Simulation summary

crystal  functional  intrinsic activation energy of the surface step, from the adsorbed reactant [eV]
reaction Ir(cyclo[CH2CHCHCHCHCH])(EtCp)* → Ir(EtCp)* + cyclo[CH2CHCHCHCHCH]* on Ir(111)  RPBE//rev-vdW-DF2  0.55